Q: What does r2SCAN on HSE06 geometries give for Al on Si's site next to interstitial Li in alpha-quartz SiO2 [P3221] (charge -1, spin 1/2, about C1 symmetry, nucleus: Si with 4 O at 1.63 to 1.70 Å and 1 Li at 2.62 Å, 2.65 Å from the atom with the most spin) (remark: this charge is never the stable one)?
A: The site spin magnetisation (Voronoi-cell integration) is 0.186 electrons.

Q: What does r2SCAN on HSE06 geometries give for the (Ge_{Zr}–Sc_{Zr}) defect complex in monoclinic ZrO2 (charge 0, spin 1/2, about C1 symmetry, nucleus: Sc with 6 O at 2.05 to 2.28 Å, part of the defect, 2.85 Å from the atom with the most spin) (remark: a lower, rearranged state exists)?
A: The site spin magnetisation (Voronoi-cell integration) is 0.003 electrons.

Task: estimate the PBEsol on HSE06 geometries result for F on O's site next to Y on Ge's site in alpha-quartz GeO2 [P3121] (charge +1, spin 1/2, about C1 symmetry, nucleus: Y with 5 O at 2.00 to 2.76 Å and 1 F at 2.19 Å, part of the defect, 2.63 Å from the atom with the most spin).
Answer: site spin magnetisation (Voronoi-cell integration) -0.006 electrons

Task: estimate the r2SCAN on HSE06 geometries result for the point defect Hg_{Si} in β-Si3N4 [#176] (charge -1, spin 1/2, about Cs symmetry, nucleus: Hg with 4 N at 2.07 to 2.16 Å, part of the defect, 2.16 Å from the atom with the most spin).
Answer: site spin magnetisation (Voronoi-cell integration) 0.148 electrons

Task: estimate the PBEsol on HSE06 geometries result for F on O's site next to La on Zr's site in ZrSiO4 [I41/amd] (charge +1, spin 1/2, about C1 symmetry, nucleus: Si with 4 O at 1.60 to 1.65 Å, 1.65 Å from the atom with the most spin) (remark: the defect's images may have set the spin's place).
Answer: site spin magnetisation (Voronoi-cell integration) -0.005 electrons

Task: estimate the PBEsol on HSE06 geometries result for the point defect Y_{Ge} in diamond-cubic Ge [#227] (at the measured lattice, charge 0, spin 1/2, about C3v symmetry, nucleus: Ge with 4 Ge at 2.43 to 2.61 Å and 1 Y at 2.92 Å, 5.68 Å from the atom with the most spin, mean of 3 alike) (remark: this charge is never the stable one; probably depends on the cell's size; sensitive to the k-mesh).
Answer: site spin magnetisation (Voronoi-cell integration) 0.026 electrons

Q: What does DD-PBE0 on HSE06 geometries give for the (Al_{Zr}–Y_{Zr}) defect complex in HfZrO4 [#7] (polar orthorhombic phase, Hf and Zr in alternate (001) planes, charge -1, spin 1/2, about C1 symmetry, nucleus: Hf with 7 O at 2.06 to 2.32 Å, 3.58 Å from the atom with the most spin) (remark: this charge is never the stable one)?
A: The site spin magnetisation (Voronoi-cell integration) is -0.001 electrons.

Task: estimate the r2SCAN on HSE06 geometries result for F on O's site next to N on O's site in HfSiO4 [I41/amd] (charge +1, spin 1/2, about Cs symmetry, nucleus: F with 1 Si at 1.66 Å and 2 Hf at 2.31 to 2.61 Å, part of the defect, 2.58 Å from the atom with the most spin).
Answer: site spin magnetisation (Voronoi-cell integration) -0.001 electrons

Q: What does HSE06 hybrid DFT give for Y on La's site next to interstitial H in hexagonal La2O3 [P-3m1] (charge 0, spin 1/2, about Cs symmetry, nucleus: Y with 7 O at 2.24 to 2.74 Å, part of the defect, 4.8 Å from the atom with the most spin) (remark: this charge is never the stable one)?
A: The site spin magnetisation (Voronoi-cell integration) is 0.002 electrons, the l = 0 projected spin population in the atom's PAW sphere is 0.001 electrons, the PAW-sphere p spin population of the atom is 0.002 electrons and the d-orbital spin population in the atom's PAW sphere is 0.002 electrons.

Task: estimate the r2SCAN on HSE06 geometries result for the (C_{As}–Vac_{As}) defect complex in zinc-blende GaAs (charge -1, spin 1/2, about C1 symmetry, nucleus: Ga with 4 As at 2.45 to 2.46 Å, 4.14 Å from the atom with the most spin) (remark: this charge is never the stable one).
Answer: site spin magnetisation (Voronoi-cell integration) 0.027 electrons

Q: What does PBEsol on HSE06 geometries give for the (Y_{Hf}–Zr_{Hf}) defect complex in ferroelectric orthorhombic HfO2 (charge +1, spin 1, about C1 symmetry, nucleus: Hf with 7 O at 2.02 to 2.18 Å, 2.18 Å from the atom with the most spin) (remark: the electron may be partly the host's own)?
A: The site spin magnetisation (Voronoi-cell integration) is -0.015 electrons.

Q: What does r2SCAN on HSE06 geometries give for P on C's site next to Sc on Si's site in 4H-SiC [P63mc] (4H polytype, charge +1, spin 1/2, on the quasi-cubic site of C and the quasi-cubic site of Si, about Cs symmetry, nucleus: Si with 4 C at 1.86 to 1.88 Å, 1.86 Å from the atom with the most spin, mean of 2 alike)?
A: The site spin magnetisation (Voronoi-cell integration) is -0.002 electrons.

Q: What does DD-PBE0 on HSE06 geometries give for the (Zn_{Ga}–Zn_{Ga}) defect complex in zinc-blende GaP [#216] (charge -1, spin 1/2, about C2v symmetry, nucleus: P with 4 Ga at 2.35 to 2.37 Å, 3.84 Å from the atom with the most spin, mean of 4 alike) (remark: probably depends on the cell's size)?
A: The site spin magnetisation (Voronoi-cell integration) is 0.018 electrons.

Q: What does HSE06 hybrid DFT give for the point defect Rh_{i} in α-Al2O3 (charge 0, spin 1/2, about C1 symmetry, nucleus: Rh with 5 O at 2.03 to 2.41 Å and 1 Al at 2.16 Å, part of the defect and with the most spin)?
A: The site spin magnetisation (Voronoi-cell integration) is 0.810 electrons, the l = 0 projected spin population in the atom's PAW sphere is -0.003 electrons, the PAW-sphere p spin population of the atom is 0.004 electrons and the d-orbital spin population in the atom's PAW sphere is 0.798 electrons.

Task: estimate the DD-PBE0 on HSE06 geometries result for K on Ga's site in wurtzite GaN [P63mc] (charge 0, spin 1, about Cs symmetry, nucleus: K with 5 N at 2.35 to 3.05 Å, part of the defect, 2.35 Å from the atom with the most spin).
Answer: site spin magnetisation (Voronoi-cell integration) 0.080 electrons

Q: What does HSE06 hybrid DFT give for the point defect Ru_{Zn} in wurtzite ZnO [#186] (charge 0, spin 2, about Cs symmetry, nucleus: Ru with 4 O at 2.08 to 2.21 Å, part of the defect and with the most spin)?
A: The site spin magnetisation (Voronoi-cell integration) is 3.268 electrons, the l = 0 projected spin population in the atom's PAW sphere is 0.012 electrons, the PAW-sphere p spin population of the atom is 0.034 electrons, the d-orbital spin population in the atom's PAW sphere is 2.932 electrons and the f component of the site's PAW-sphere spin magnetisation is 0.001 electrons.

Task: estimate the PBEsol on HSE06 geometries result for Bi on Si's site in Si2N2O [Cmc21] (charge 0, spin 1/2, about C1 symmetry, nucleus: Si with 1 O at 1.63 Å and 3 N at 1.68 to 1.72 Å, 4.67 Å from the atom with the most spin).
Answer: site spin magnetisation (Voronoi-cell integration) 0.004 electrons

Task: estimate the r2SCAN on HSE06 geometries result for the point defect Fe_{Y} in bixbyite Y2O3 (charge 0, spin 5/2, on the Y site with 6 O at a mean 2.28 Å, about S6 symmetry, nucleus: Y with 6 O at 2.24 to 2.34 Å, 3.97 Å from the atom with the most spin, mean of 6 alike).
Answer: site spin magnetisation (Voronoi-cell integration) 0.004 electrons

Task: estimate the PBEsol on HSE06 geometries result for Pt on Sn's site in rutile SnO2 [P42/mnm] (charge +1, spin 1/2, about D2h symmetry, nucleus: Sn with 6 O at 2.05 to 2.16 Å, 3.73 Å from the atom with the most spin, mean of 4 alike).
Answer: site spin magnetisation (Voronoi-cell integration) -0.001 electrons

Task: estimate the PBEsol on HSE06 geometries result for the point defect In_{P} in zinc-blende InP [#216] (charge +3, spin 1/2, about Cs symmetry, nucleus: In with 3 P at 2.49 to 2.56 Å and 1 In at 2.87 Å, 2.87 Å from the atom with the most spin, mean of 2 alike) (remark: this charge is never the stable one).
Answer: site spin magnetisation (Voronoi-cell integration) 0.128 electrons

Task: estimate the HSE06 hybrid DFT result for the point defect Ta_{Ti} in rutile TiO2 [#136] (charge 0, spin 1/2, about C2v symmetry, nucleus: Ti with 6 O at 1.86 to 2.03 Å, 2.86 Å from the atom with the most spin, the lower in isotropic coupling's size of 2 such) (remark: the defect's images may have set the spin's place).
Answer: site spin magnetisation (Voronoi-cell integration) 0.070 electrons, l = 0 projected spin population in the atom's PAW sphere 0.001 electrons and d-orbital spin population in the atom's PAW sphere 0.070 electrons

Q: What does r2SCAN on HSE06 geometries give for the (Hf_{Al}–Vac_{Al}) defect complex in wurtzite AlN (charge -1, spin 1/2, about C1 symmetry, nucleus: Hf with 5 N at 1.93 to 2.54 Å, part of the defect, 4.3 Å from the atom with the most spin)?
A: The site spin magnetisation (Voronoi-cell integration) is 0.001 electrons.

Task: estimate the DD-PBE0 on HSE06 geometries result for Sn on Si's site next to interstitial Co in diamond cubic Si [Fd-3m] (charge +1, spin 1, about C2v symmetry, nucleus: Si with 4 Si at 2.35 to 2.36 Å, 4.53 Å from the atom with the most spin, mean of 4 alike).
Answer: site spin magnetisation (Voronoi-cell integration) 0.011 electrons

Q: What does r2SCAN on HSE06 geometries give for the (Al_{C}–C_{i}) defect complex in diamond (C) (charge 0, spin 1/2, about C1 symmetry, nucleus: C with 4 C at 1.48 to 1.60 Å, 2.16 Å from the atom with the most spin)?
A: The site spin magnetisation (Voronoi-cell integration) is 0.043 electrons.